Crystal	Space group	Case	Theory	Result
AlCuNi2	I-4m2	-	SevenNet-l3i5 (machine-learned potential)	bulk modulus K 188 GPa
CoAl2TeO8	Cmmm	(010) surface, 9.5 Å film	HSE06 hybrid DFT	VBM depth below vacuum 8.7 eV